DFT results

According to BEEF-vdW on rev-vdW-DF2 geometries, an ordered monolayer of the alcohol C12H26O (R-OH → RO* + H*, R = dodecyl, H* on a surface anion) on clean (0001) facet of α-phase Al₂O₃ (2.56 molecules per nm², 1 per cell) (remark: not checked against measurements) has a ΔE_rxn per molecule (vs uncoated surface + gas, negative if favourable) of -2.32 eV.

According to rev-vdW-DF2, an ordered monolayer of the phosphonic acid C7H9O3P (R-PO(OH)2 → RPO3H* + H*, R = benzyl, H* on a surface anion) on bare wurtzite ZnO(10-10) (2.98 molecules per nm², 1 per cell) (remark: not checked against measurements) has a ΔE_rxn per molecule (vs uncoated surface + gas, negative if favourable) of -3.64 eV and an area-normalized reaction energy with respect to the uncoated substrate and the vapor (negative values favorable) of -10.9 eV/nm².